Computed values

chlorinated monoclinic HfO2(-111), with 2.3 terminal Cl and 6.9 bridging Cl per nm², reaction Cl* + Hf(OtBu)4 → OtBu* + HfCl(OtBu)3 (Hf(OtBu)4 = tetrakis(tert-butoxo)hafnium), 1.31 nm² cell
functional: r2SCAN+rVV10
remark: crowded by its periodic images; includes the strain of a crowded layer
Hf–Cl separation at the saddle point for the bond that forms: 2.58 Å
O–Hf separation at the saddle point for the bond that forms: 2.04 Å
Hf–O separation at the saddle point for the bond that breaks: 2.90 Å
Cl–Hf separation at the saddle point for the bond that breaks: 2.73 Å
lower limit of the transition-state imaginary frequency: 29 1/cm
ZPE correction to the transition-state energy, relative to the separated reactants: 0.13 eV